Computed values

compound; symmetry; case; method; largest atomic magnetic moment from PBEsol+U+V [μ_B]
zinc-blende CoO; F-43m; element: Co; PBEsol+U+V (U and V by linear response); 2.44